a-SiO<sub>2</sub> (4.1 OH/nm²), reaction OH* + nPrCOOH → C4H7O2* + H2O (nPrCOOH = butanoic acid), 1.45 nm² surface unit cell, gas-phase pressure of 10 Pa
functional: transition-state theory on r²SCAN+rVV10
remark: not checked against measurements; one patch of a glass that a learned potential made; the slab has a lower form
Arrhenius activation energy of desorption of the gaseous product (250 °C): 0.53 eV
log10 of the prefactor of desorption of the gaseous product in s⁻¹ (250 °C): 15.6
log10 of the rate constant of desorption of the gaseous product in s⁻¹ (250 °C): 10.5